At the r2SCAN on r2SCAN+rVV10 geometries level, a C atom (bonded to 3 H and Ga; one of 3 alike) of intact adsorbed GaMe3 on α-quartz SiO₂(10-10) (vicinal silanol density 7.6 nm⁻²) (coverage 0.76 per nm²) shows a Bader charge of C (ground state) of -0.42 e, a Bader charge of C (with the core hole, counting its charge) of -1.22 e, an adsorbate's gain of Bader electrons with the core hole (which overstates the charge transfer) of 0.07 and a range of the initial-state C 1s shifts over the like atoms (highest less lowest) of 0.36 eV.
At the r2SCAN on r2SCAN+rVV10 geometries level, a C atom (in C7H11HfN; bonded to 3 H and N; one of 2 alike) of the adsorbed product of the step O-H* + O-Hf(C5H5)(NMe2)2* → (O)2Hf(C5H5)(NMe2)* + HNMe2 (earlier: HfCp(NMe2)3 binds at O-H and loses NMe2 as HNMe2) on amorphous HfO2 with 6.7 OH per nm² (coverage 0.84 per nm²) (remark: one small patch, and a learned potential made the glass; the product may have lower forms) shows a Bader charge of C (ground state) of 0.30 e, a Bader charge of C (with the core hole, counting its charge) of -0.79 e, an adsorbate's gain of Bader electrons with the core hole (which overstates the charge transfer) of 0.13 and a range of the initial-state C 1s shifts over the like atoms (highest less lowest) of 0.16 eV.
At the DFT (r2SCAN) level, a Mg–Be defect pair (Mg_Si–Be_Si) in 4H-silicon carbide (P6₃mc, no. 186) (4H polytype, charge -2, on the Si site with 4 C at 1.88 to 1.89 Å, atom: C with 1 Be at 1.77 Å, 2 Si at 1.84 to 1.85 Å and 1 Mg at 2.18 Å, 1.8 Å from the defect) (remark: the ground state's spin is unsure) shows a Bader charge of C (ground state) of -2.29 e and a change in the Bader charge of C (from the perfect crystal) of 0.44 e.